DFT results

Calculations on a substitutional Bi impurity at the Sb site in InGaAsSb (space group P2221, #17) (on 1 of 8 sublattice sites) with HSE06 (remark: doubtful: it includes the strain energy of another functional's geometry) yield a substitution energy E_sub of 0.50 eV.
With LDA, we obtain for Ni substituting for Au in Au2Zn3 (space group P-3m1) (1 in 18) (remark: doubtful: it includes the strain energy of another functional's geometry) a substitution energy E_sub of 0.04 eV.
With r²SCAN, we obtain for a substitutional Mg impurity at the Nb site in layered lithium niobite (on 1 of 8 sublattice sites) a substitution energy E_sub of 1.92 eV.
Calculations on a substitutional Cd impurity at the Hg site (site 2 of 4) in Hg4BiS2Cl5 (space group P21, #4) (on 1 of 8 sublattice sites) with HSE06 (remark: doubtful: it includes the strain energy of another functional's geometry) yield a substitution energy E_sub of -0.95 eV.
With r²SCAN+rVV10, we obtain for a substitutional Te impurity at the Se site (4-fold site) in Co4GaSe8 (space group I-4m2, #119) (on 1 of 16 sublattice sites) a substitution energy E_sub of 0.63 eV.
With rVV10, we obtain for Bi substituting for Te (site 3 of 4) in TaMo3S4Te4 (space group Pm) (1 in 8) a substitution energy E_sub of 1.00 eV.
Calculations on a substitutional Ga impurity at the B site in platinum monoboride (space group R-3m, #166) (on 1 of 14 sublattice sites) with PBEsol yield a substitution energy E_sub of 0.79 eV.
With optPBE-vdW, we obtain for a substitutional Zn impurity at the Al site (site 2 of 2) in HgAl2S4 (space group I-4, #82) (on 1 of 16 sublattice sites) (remark: doubtful: it includes the strain energy of another functional's geometry) a substitution energy E_sub of 2.76 eV.
Calculations on Al substituting for Ge in HfTi9Ge6 (space group P312) (1 in 12) with PBEsol yield a substitution energy E_sub of 1.26 eV.
Calculations on a substitutional In impurity at the Zn site in Ti2PdZn (space group F-43m, #216) (on 1 of 8 sublattice sites) with HSE06 yield a substitution energy E_sub of -0.47 eV.
With HSE06, we obtain for a substitutional As impurity at the Se site in stannite CZGeSe (space group I-42m, #121) (on 1 of 16 sublattice sites) (remark: doubtful: the k-mesh, or the interpolation on it, may be too coarse) a substitution energy E_sub of 1.35 eV.
Calculations on Li substituting for Nb in A15 Nb3Si (space group Pm-3n) (1 in 24) with r²SCAN yield a substitution energy E_sub of 0.91 eV.
With PBEsol, we obtain for O substituting for Cl (10-fold site) in BaSrCl4 (space group R-3m) (1 in 16) a substitution energy E_sub of 2.49 eV.
With PBEsol, we obtain for As substituting for Te (site 1 of 2) in Zn8S3Se3Te2 (space group P3m1) (1 in 6) a substitution energy E_sub of 0.63 eV.
With MS1, we obtain for a substitutional Fe impurity at the Co site in Hf3Co2Zn3 (space group P31m, #157) (on 1 of 6 sublattice sites) (remark: doubtful: it includes the strain energy of another functional's geometry) a substitution energy E_sub of 0.57 eV.
Calculations on a substitutional Co impurity at the Zn site in ZrZnInAl (space group Pmmm, #47) (on 1 of 8 sublattice sites) with HSE06 yield a substitution energy E_sub of -0.17 eV.
With HSE06, we obtain for a substitutional La impurity at the Sr site (14-fold site) in Sr5Bi3 (space group P63/mcm, #193) (on 1 of 20 sublattice sites) (remark: doubtful: a missing or small moment may come from starting with too little spin, or none) a substitution energy E_sub of 0.21 eV.
Calculations on a substitutional Ga impurity at the Sn site (site 4 of 5) in Sn7Ge2Si7 (space group P2, #3) (on 1 of 14 sublattice sites) with r²SCAN yield a substitution energy E_sub of 0.00 eV.
With HSE06, we obtain for a substitutional Bi impurity at the Ge site in CdSnGeO4 (space group Pmc21, #26) (on 1 of 4 sublattice sites) (remark: doubtful: it includes the strain energy of another functional's geometry) a substitution energy E_sub of 0.77 eV.
Calculations on a substitutional Cl impurity at the S site (2-fold site) in a sheet of ditin trisulfide (on 1 of 18 sublattice sites) with MACE-MPA-0 (machine-learned potential) yield a substitution energy E_sub of -1.04 eV.
Calculations on a substitutional Cd impurity at the Ag site in AuAgF5 (space group C2/c, #15) (on 1 of 4 sublattice sites) with SevenNet-0+D3(BJ) (machine-learned potential) yield a substitution energy E_sub of -3.21 eV.
With WC, we obtain for Ir substituting for Ga in zinc-blende GaAs (space group F-43m) (1 in 16) (remark: doubtful: it includes the strain energy of another functional's geometry) a substitution energy E_sub of 2.17 eV.
Calculations on a substitutional I impurity at the S site (next to 1 Cd and 3 Mg) in MgCd2S2Te (space group P3m1, #156) (on 1 of 18 sublattice sites) with PET-OMAD-S (machine-learned potential) yield a substitution energy E_sub of 0.70 eV.
Calculations on a substitutional Bi impurity at the Y site (12-fold site) in YSi3 (space group I4/mmm, #139) (on 1 of 8 sublattice sites) with r²SCAN (remark: doubtful) yield a substitution energy E_sub of 4.78 eV.
Calculations on a substitutional Sb impurity at the Si site in wurtz-stannite Ag2CdSiS4 (on 1 of 4 sublattice sites) with PBEsol+D3 (remark: doubtful: it includes the strain energy of another functional's geometry) yield a substitution energy E_sub of 2.78 eV.
With optB88-vdW, we obtain for a substitutional Cl impurity at the C site in B1 titanium(IV) carbide (on 1 of 27 sublattice sites) (remark: doubtful: it includes the strain energy of another functional's geometry) a substitution energy E_sub of 0.37 eV.
With r²SCAN, we obtain for Ge substituting for Bi (site 1 of 2) in La4Bi3Te (space group I4/mmm) (1 in 12) a substitution energy E_sub of 0.49 eV.
With PET-OMat-S (machine-learned potential), we obtain for a substitutional P impurity at the Te site (site 2 of 3) in 1T'-tantalum(IV) telluride (on 1 of 18 sublattice sites) (remark: doubtful: it includes the strain energy of another functional's geometry) a substitution energy E_sub of 0.49 eV.
Calculations on Pb substituting for Ga in HfZn3Ga3 (space group R-3m) (1 in 12) with PBEsol yield a substitution energy E_sub of 0.96 eV.
Calculations on La substituting for Sr in Sr2CoMoO6 (space group I4/m) (1 in 6) with LDA (remark: not the ground state; doubtful: it includes the strain energy of another functional's geometry) yield a substitution energy E_sub of -1.54 eV.
Calculations on a substitutional W impurity at the Sc site in YSc2InN (space group P2/m, #10) (on 1 of 12 sublattice sites) with optB88-vdW (remark: doubtful: it includes the strain energy of another functional's geometry) yield a substitution energy E_sub of 2.70 eV.
With r²SCAN, we obtain for W substituting for Mo (site 2 of 3) in TiMo3Ga2C2 (space group P3m1) (1 in 12) a substitution energy E_sub of 0.41 eV.